DFT results

## O [P4₂/mnm], at 1.5 GPa
HSE06+D3 results
largest spin moment on one atom: 0.830 μB